Calculated properties

Formula	System	Theory	Remark	Result
aqueous cleavage of the Sn-O bond of Sn(OH)3-OZn(OH)(H2O)2 (a cluster model of an oxide of In, Ga, Zn or Sn, such as IGZO or ITO) by H2O2 (keeping its O-O bond)	extra explicit H2O: 3, etchant: 1 mol/L, path: alternative to lowest found, mechanism: metal binds incoming group first	r2SCAN-D4/SMD//B3LYP-D4	this method missed its lab check; the metal has fewer neighbors than in many solids, so may react far more easily than its film; the metal may hold too few waters; ωB97M-V's barriers on metals are below measured ones; forms with a further bridge, which can be much lower, were left out	Gibbs energy barrier at 25 °C (largest rise from the reactants or any minimum reached first) 48.6 kJ/mol
OH⁻-induced splitting of MoO₂(OH)-OMoO₂OH (MoO₃ model cluster) at its Mo–O bond under aqueous conditions	no further explicit waters, etchant at 1 mol/L, hydrolysis	ωB97M-V/C-PCM//B3LYP-D4	this method missed its lab check; the metal has fewer neighbors than in many solids, so may react far more easily than its film; the metal may hold too few waters; with so few waters the barrier may be far off; ωB97M-V's barriers on metals are below measured ones; forms with a further bridge, which can be much lower, were left out	Gibbs energy barrier at 25 °C (largest rise from the reactants or any minimum reached first) 26.6 kJ/mol; log10 of the Eyring rate per bond in s⁻¹ (25 °C, 1 mol/L of etchant) 8.1
Si-N bond breaking by H2O (H₃PO₄-assisted, aqueous, Si3N4 cluster model Si(NH₂)₂F-NHSiH₃)	plus 3 explicit H2O, etchant conc. 1 M, proceeding associatively	ωB97M-V/SMD//B3LYP-D4	this method missed its lab check; probably overstates the barrier, as another protonated group would leave first; another of the molecules may react from a side branch more easily; ωB97M-V's Si-N barriers are far below those from measured etch rates	Gibbs energy barrier at 25 °C (largest rise from the reactants or any minimum reached first) 58.0 kJ/mol; log10 of the Eyring rate per bond in s⁻¹ (25 °C, 1 mol/L of etchant) 2.6
aqueous reaction of NH₃ with Si(NH₂)₃–NH₂ (a molecular model of silicon nitride) to cleave the Si–N linkage	plus 3 explicit H2O, etchant conc. 1 M, proceeding associatively	r2SCAN-D4/SMD//B3LYP-D4	this method missed its lab check; ωB97M-V's Si-N barriers are far below those from measured etch rates	Gibbs energy barrier at 25 °C (largest rise from the reactants or any minimum reached first) 52.7 kJ/mol; log10 of the Eyring rate per bond in s⁻¹ (25 °C, 1 mol/L of etchant) 3.6
aqueous cleavage of the Si-O bond of Si(OH)2-O in the ring Si(OH)2O(SiH2O)3 (a cluster model of SiO2) by two HF	3 additional explicit water molecules, 1 M preassociated etchant, associative pathway	LC-ωPBE-D3(BJ)/SMD//B3LYP-D4	this method missed its lab check	Gibbs energy barrier at 25 °C (largest rise from the reactants or any minimum reached first) 56.9 kJ/mol; log10 of the Eyring rate per bond in s⁻¹ (25 °C, 1 mol/L of preassociated etchant) 2.8
aqueous cleavage of the Si-H bond of SiH2(NH2)-H (a cluster model of hydrogen-rich nitride or polysilazane) by HF	extra explicit waters: 3, etchant: 1 M, mechanism: associative, path: alternative to the lowest found	r2SCAN-D4/SMD//B3LYP-D4	this method missed its lab check	Gibbs energy barrier at 25 °C (largest rise from the reactants or any minimum reached first) 83.9 kJ/mol
combined attack of HF and H₃O⁺ on a GeH(SiH₃)(OH)-SiH₃ cluster representing SiGe with Ge–Si bond rupture in aqueous medium	3 additional explicit water molecules, 1 M preassociated etchant, direct pathway without adduct formation	ωB97M-V/C-PCM//B3LYP-D4	this method missed its lab check; ωB97M-V's barriers for Ge and SiGe are far above those from measured etch rates	Gibbs energy barrier at 25 °C (largest rise from the reactants or any minimum reached first) 168.3 kJ/mol; log10 of the Eyring rate per bond in s⁻¹ (25 °C, 1 mol/L of preassociated etchant) -16.7
Si–Si bond cleavage in the SiGe cluster model Si(OH)₃-Si(GeH₃)₃ by OH⁻ in aqueous solution	plus 3 explicit H2O, etchant conc. 1 M, proceeding associatively	LC-ωPBE-D3(BJ)/SMD//B3LYP-D4	this method missed its lab check	Gibbs energy barrier at 25 °C (largest rise from the reactants or any minimum reached first) 56.0 kJ/mol; log10 of the Eyring rate per bond in s⁻¹ (25 °C, 1 mol/L of etchant) 3.0
the aqueous oxidation of the In-P bond of InCl2(H2O)-PH2 (a cluster model of InP) by Br2	3 further explicit waters, etchant at 1 mol/L, an alternative to the lowest path found, multistep oxidation	r2SCAN-D4/SMD//B3LYP-D4	this method missed its lab check; rough, as a constrained structure stands in for a saddle; the metal has fewer neighbors than in many solids, so may react far more easily than its film; the metal may hold too few waters; ωB97M-V's barriers on metals are below measured ones	Gibbs energy barrier at 25 °C (largest rise from the reactants or any minimum reached first) 22.9 kJ/mol
aqueous oxidation of the Si-Si bond of Si(OH)3-SiH2BH3⁻ (a cluster model of boron-doped silicon) by H2O2	1 M etchant, 3 extra explicit solvent waters, competing path to the lowest found, oxidation in multiple steps	r2SCAN-D4/SMD//B3LYP-D4	this method missed its lab check	Gibbs energy barrier at 25 °C (largest rise from the reactants or any minimum reached first) 76.2 kJ/mol
the aqueous cleavage of the Ge-O bond of Ge(OH)3-OSiH3 (a cluster model of SiGe's oxide) by F⁻	no further explicit waters, etchant at 1 mol/L, associative path	DLPNO-CCSD(T)/CBS//B3LYP-D4 plus ωB97M-V/SMD solvation	this method missed its lab check; with so few waters the barrier may be far off	Gibbs energy barrier at 25 °C (largest rise from the reactants or any minimum reached first) 63.4 kJ/mol; log10 of the Eyring rate per bond in s⁻¹ (25 °C, 1 mol/L of etchant) 1.7
the aqueous cleavage of the Zn-O bond of Zn(OH)(H2O)2-OZn(OH)(H2O)2 (a cluster model of an oxide of In, Ga, Zn or Sn, such as IGZO or ITO) by HF	3 further explicit waters, etchant at 1 mol/L, an alternative to the lowest path found, a path on which the metal first binds the new group	ωB97M-V/SMD//B3LYP-D4	this method missed its lab check; the metal has fewer neighbors than in many solids, so may react far more easily than its film; the metal may hold too few waters; ωB97M-V's barriers on metals are below measured ones; forms with a further bridge, which can be much lower, were left out	Gibbs energy barrier at 25 °C (largest rise from the reactants or any minimum reached first) 33.5 kJ/mol
the aqueous oxidation of the In-Sb bond of InCl2(H2O)-SbH2 (a cluster model of InSb) by Br2	3 further explicit waters, etchant at 1 mol/L, multistep oxidation	LC-ωPBE-D3(BJ)/SMD//B3LYP-D4	this method missed its lab check; rough, as its top isn't a saddle; the metal has fewer neighbors than in many solids, so may react far more easily than its film; the metal may hold too few waters; ωB97M-V's barriers on metals are below measured ones	Gibbs energy barrier at 25 °C (largest rise from the reactants or any minimum reached first) 21.5 kJ/mol; log10 of the Eyring rate per bond in s⁻¹ (25 °C, 1 mol/L of etchant) 9.0
NH₄⁺-assisted cleavage by F⁻ of the Si–N bond in a Si(CH₂SiH₃)(OH)₂-NHSiH₃ cluster representing SiCN in water	3 additional explicit water molecules, 1 M preassociated etchant, associative pathway	LC-ωPBE-D3(BJ)/SMD//B3LYP-D4	this method missed its lab check; ωB97M-V's Si-N barriers are far below those from measured etch rates	Gibbs energy barrier at 25 °C (largest rise from the reactants or any minimum reached first) 55.5 kJ/mol; log10 of the Eyring rate per bond in s⁻¹ (25 °C, 1 mol/L of preassociated etchant) 3.1
H₃PO₄ attack on a Si(OH)₃-OSi(OH)₃ cluster representing SiO₂ with Si–O bond rupture in aqueous medium	no extra explicit H2O, [etchant] = 1 M, alternative associative pathway, not the lowest found	ωB97M-V/SMD//B3LYP-D4	this method missed its lab check	Gibbs energy barrier at 25 °C (largest rise from the reactants or any minimum reached first) 90.6 kJ/mol
H₃PO₄ attack on a Si(OH)₂F-OSiH₃ cluster representing SiO₂ with Si–O bond rupture in aqueous medium	no further explicit solvent waters, etchant at 1 M, associative pathway	r2SCAN-D4/SMD//B3LYP-D4	this method missed its lab check	Gibbs energy barrier at 25 °C (largest rise from the reactants or any minimum reached first) 54.4 kJ/mol; log10 of the Eyring rate per bond in s⁻¹ (25 °C, 1 mol/L of etchant) 3.3
splitting of Si(CH₃)(OH)₂–OSiH₃ (a cluster mimicking low-k organosilica) at the Si–O bond by F⁻ in water	no further explicit solvent waters, etchant at 1 M, associative pathway	ωB97M-V/SMD//B3LYP-D4	this method missed its lab check; with so few waters the barrier may be far off	Gibbs energy barrier at 25 °C (largest rise from the reactants or any minimum reached first) 33.8 kJ/mol; log10 of the Eyring rate per bond in s⁻¹ (25 °C, 1 mol/L of etchant) 6.9
the aqueous oxidation of the Si-Si bond of SiH2(OH)-SiH3 (a cluster model of silicon) by H2O2 with HF	3 further explicit waters, etchant at 1 mol/L, its parts already together, multistep oxidation	PBE0-D3(BJ)/SMD//B3LYP-D4	this method missed its lab check	Gibbs energy barrier at 25 °C (largest rise from the reactants or any minimum reached first) 83.8 kJ/mol; log10 of the Eyring rate per bond in s⁻¹ (25 °C, 1 mol/L of preassociated etchant) -1.9
acidic In–N hydrolysis (cluster: InCl₂(H₂O)-NHIn(OH)₂(H₂O), model for: InN, etchant: aq. H₃O⁺)	1 M etchant, +3 explicit H2O, hydrolytic cleavage	PBE0-D3(BJ)/SMD//B3LYP-D4	this method missed its lab check; the metal has fewer neighbors than in many solids, so may react far more easily than its film; the metal may hold too few waters; ωB97M-V's barriers on metals are below measured ones; forms with a further bridge, which can be much lower, were left out	Gibbs energy barrier at 25 °C (largest rise from the reactants or any minimum reached first) 65.5 kJ/mol; log10 of the Eyring rate per bond in s⁻¹ (25 °C, 1 mol/L of etchant) 1.3
aqueous oxidation of the Si-Sb bond of SiH2(OH)-SbH2 (a cluster model of antimony-doped silicon) by peracetic acid with HF	3 extra waters included explicitly, relative to the preassociated etchant at 1 M, single-step oxidation path	ωB97M-V/SMD//B3LYP-D4	this method missed its lab check	Gibbs energy barrier at 25 °C (largest rise from the reactants or any minimum reached first) 76.4 kJ/mol; log10 of the Eyring rate per bond in s⁻¹ (25 °C, 1 mol/L of preassociated etchant) -0.6
Ge-Sn bond oxidation in an aqueous medium with HO₂⁻ as the oxidant (GeSn represented by a GeF₃-SnH₃ cluster)	1 M etchant, 3 extra explicit solvent waters, competing path to the lowest found, oxidation in multiple steps	PBE0-D3(BJ)/SMD//B3LYP-D4	this method missed its lab check; rough, as a constrained structure stands in for a saddle	Gibbs energy barrier at 25 °C (largest rise from the reactants or any minimum reached first) 58.6 kJ/mol
the aqueous cleavage of the Si-N bond of Si(OSiH3)2(NH2)-NHSiH3 (a cluster model of silicon oxynitride) by HF with HCl	3 further explicit waters, etchant at 1 mol/L, its parts already together, associative path	r2SCAN-D4/SMD//B3LYP-D4	this method missed its lab check; probably overstates the barrier, as another protonated group would leave first; another path, with a much lower barrier, may be taken instead; ωB97M-V's Si-N barriers are far below those from measured etch rates	Gibbs energy barrier at 25 °C (largest rise from the reactants or any minimum reached first) 30.4 kJ/mol; log10 of the Eyring rate per bond in s⁻¹ (25 °C, 1 mol/L of preassociated etchant) 7.5
Si–O bond scission by H₂F₃⁻(aq) in the As-doped oxide cluster model Si(OH)₃-OAs(OH)₂	plus 3 explicit H2O, etchant conc. 1 M, proceeding associatively	r2SCAN-D4/SMD//B3LYP-D4	this method missed its lab check	Gibbs energy barrier at 25 °C (largest rise from the reactants or any minimum reached first) 49.0 kJ/mol; log10 of the Eyring rate per bond in s⁻¹ (25 °C, 1 mol/L of etchant) 4.2
the aqueous cleavage of the W-O bond of WO2(OH)-OWO2OH (a cluster model of WO3) by H3PO4	2 further explicit waters, etchant at 1 mol/L, a path on which the metal first binds the new group	ωB97M-V/SMD//B3LYP-D4	this method missed its lab check; the metal has fewer neighbors than in many solids, so may react far more easily than its film; the metal may hold too few waters; ωB97M-V's barriers on metals are below measured ones; forms with a further bridge, which can be much lower, were left out	Gibbs energy barrier at 25 °C (largest rise from the reactants or any minimum reached first, even off the path) 36.5 kJ/mol; log10 of the Eyring rate per bond in s⁻¹ (25 °C, 1 mol/L of etchant) 6.4
NH₃-facilitated reaction of water with SiH₂F-SiH₃ (a silicon cluster model) that breaks the Si–Si bond in aqueous solution	plus 3 explicit H2O, etchant conc. 1 M, proceeding associatively	PBE0-D3(BJ)/SMD//B3LYP-D4	this method missed its lab check	Gibbs energy barrier at 25 °C (largest rise from the reactants or any minimum reached first) 40.4 kJ/mol; log10 of the Eyring rate per bond in s⁻¹ (25 °C, 1 mol/L of etchant) 5.7
HF attack on an In(OH)₂(H₂O)-OIn(OH)₂(H₂O) cluster representing In₂O₃ with In–O bond rupture in aqueous medium	3 additional explicit H₂O, etchant at 1 mol L⁻¹, path starting with binding of the new group at the metal center	ωB97M-V/C-PCM//B3LYP-D4	this method missed its lab check; the metal has fewer neighbors than in many solids, so may react far more easily than its film; the metal may hold too few waters; ωB97M-V's barriers on metals are below measured ones; forms with a further bridge, which can be much lower, were left out	Gibbs energy barrier at 25 °C (largest rise from the reactants or any minimum reached first) 42.5 kJ/mol; log10 of the Eyring rate per bond in s⁻¹ (25 °C, 1 mol/L of etchant) 5.4
HF₂⁻-induced splitting of YF₂(H₂O)-OY(OH)₂(H₂O) (Y₂O₃ model cluster) at its Y–O bond under aqueous conditions	3 additional explicit H₂O, etchant at 1 mol L⁻¹, path starting with binding of the new group at the metal center	r2SCAN-D4/SMD//B3LYP-D4	this method missed its lab check; another path, with a much lower barrier, may be taken instead; the metal has fewer neighbors than in many solids, so may react far more easily than its film; the metal may hold too few waters; ωB97M-V's barriers on metals are below measured ones; forms with a further bridge, which can be much lower, were left out	Gibbs energy barrier at 25 °C (largest rise from the reactants or any minimum reached first) 29.6 kJ/mol; log10 of the Eyring rate per bond in s⁻¹ (25 °C, 1 mol/L of etchant) 7.6
aqueous reaction of H₃PO₄ with Si(NH₂)₃–NH₂ (a molecular model of silicon nitride) to cleave the Si–N linkage	plus 2 explicit H2O, etchant conc. 1 M, proceeding associatively	ωB97M-V/SMD//B3LYP-D4	this method missed its lab check; ωB97M-V's Si-N barriers are far below those from measured etch rates	Gibbs energy barrier at 25 °C (largest rise from the reactants or any minimum reached first) 44.7 kJ/mol; log10 of the Eyring rate per bond in s⁻¹ (25 °C, 1 mol/L of etchant) 5.0
the aqueous cleavage of the Si-O bond of Si(OH)2F-OH by two HF	3 further explicit waters, etchant at 1 mol/L, its parts already together, an alternative to the lowest path found, associative path	ωB97M-V/SMD//B3LYP-D4	this method missed its lab check	Gibbs energy barrier at 25 °C (largest rise from the reactants or any minimum reached first) 46.1 kJ/mol